Computed values

With rev-vdW-DF2, we obtain for Ru(OH)F4* → RuF4* + OH* on Ru(0001) a Ru-O bond length in the transition state (breaking bond) of 2.58 Å, a ν_imag of the transition state (magnitude, slab frozen) of 97 1/cm, a net charge on the adsorbate at the saddle point (Bader partitioning) of -1.55 e and a ZPE(TS) − ZPE(reactant state) of -0.06 eV.